Computed values

| crystal | case | functional | remark | result |
|---|---|---|---|---|
| Pca2_1 HfO2 (111) slab in vacuum (5 cation layers) | polar axis: c, biaxial strain: +3%, adsorbates: none | r²SCAN+rVV10 | not checked against measurements | eff. coordination no., cation layer 1 from the positive-polarization side 5.5; eff. coordination no., cation layer 2 from the positive-polarization side 6.4; eff. coordination no., cation layer 3 from the positive-polarization side 6.3; eff. coordination no., cation layer 4 from the positive-polarization side 6.5; eff. coordination no., cation layer 5 from the positive-polarization side 5.5 |
| Pca2_1 ZrO2 (010) slab in vacuum (4 cation layers) | polar axis along c, clean surfaces | r²SCAN+rVV10 | not checked against measurements | effective coordination number (ECoN) of cation layer 1, counted from the surface (average of the two surfaces) 5.4; effective coordination number (ECoN) of cation layer 2, counted from the surface (average of the two surfaces) 6.8 |
| free-standing (100) slab of monoclinic (P21/c) Hf0.5Zr0.5O2 with 8 cation layers | alternately stacked hafnium and zirconium planes, uncoated | r²SCAN+rVV10 | not checked against measurements | effective coordination number (ECoN) of cation layer 1, counted from the surface (average of the two surfaces) 5.2; effective coordination number (ECoN) of cation layer 2, counted from the surface (average of the two surfaces) 6.7; effective coordination number (ECoN) of cation layer 3, counted from the surface (average of the two surfaces) 6.8; effective coordination number (ECoN) of cation layer 4, counted from the surface (average of the two surfaces) 6.8 |
| free-standing α-Al2O3 in the corundum structure (R-3c, (0001) slab, thickness = 8 cation layers) | orientation given for a 4.8 × 4.8 × 13.0 Å bulk cell, uncapped film at its equilibrium in-plane lattice constants, areas referred to the as-cut film | r²SCAN+rVV10 | not checked against measurements | effective coordination number (ECoN) of cation layer 1, counted from the surface (average of the two surfaces) 4.3; effective coordination number (ECoN) of cation layer 2, counted from the surface (average of the two surfaces) 5.9; effective coordination number (ECoN) of cation layer 3, counted from the surface (average of the two surfaces) 5.8; effective coordination number (ECoN) of cation layer 4, counted from the surface (average of the two surfaces) 5.8 |
| freestanding (101)-oriented rutile SnO2 (P42/mnm) film 7 cation layers thick | without adsorbed species | r²SCAN+rVV10 | not checked against measurements | effective coordination number (ECoN) of cation layer 1, counted from the surface (average of the two surfaces) 4.8; effective coordination number (ECoN) of cation layer 2, counted from the surface (average of the two surfaces) 6.0; effective coordination number (ECoN) of cation layer 3, counted from the surface (average of the two surfaces) 6.0; effective coordination number (ECoN) of cation layer 4, counted from the surface (average of the two surfaces) 6.0 |
| a free-standing (100) film of 6 cation layers cut from rutile (P42/mnm) TiO2 | in-plane lattice relaxed, with areas as cut, bare | r²SCAN+rVV10 | not checked against measurements | effective coordination number (ECoN) of cation layer 1, counted from the surface (average of the two surfaces) 4.5; effective coordination number (ECoN) of cation layer 2, counted from the surface (average of the two surfaces) 5.6; effective coordination number (ECoN) of cation layer 3, counted from the surface (average of the two surfaces) 5.8 |
| isolated AlN(10-10) slab of 2 cation planes built from the P6_3mc wurtzite phase | without adsorbed species | r²SCAN+rVV10 | not checked against measurements; it may have no barrier to the lower form; only metastable | effective coordination number (ECoN) of cation layer 1, counted from the surface (average of the two surfaces) 3.3 |
| a free-standing (01-11) film of 6 cation layers cut from hexagonal (P-3m1) La2O3 | indexed on a 3.9 × 3.9 × 6.1 Å cell, 2×1 cell, with 5 HF taken up on each face per 55 Å² cell | r²SCAN+rVV10 | not checked against measurements | effective coordination number (ECoN) of cation layer 1, counted from the surface (average of the two surfaces) 7.3; effective coordination number (ECoN) of cation layer 2, counted from the surface (average of the two surfaces) 6.2; effective coordination number (ECoN) of cation layer 3, counted from the surface (average of the two surfaces) 6.2 |
| isolated GaN(10-10) slab of 6 cation planes built from the P6_3mc wurtzite phase | after in-plane lattice relaxation, areas referred to the as-cut slab, bare surfaces | r²SCAN+rVV10 | not checked against measurements | effective coordination number (ECoN) of cation layer 1, counted from the surface (average of the two surfaces) 3.4; effective coordination number (ECoN) of cation layer 2, counted from the surface (average of the two surfaces) 4.0; effective coordination number (ECoN) of cation layer 3, counted from the surface (average of the two surfaces) 4.0 |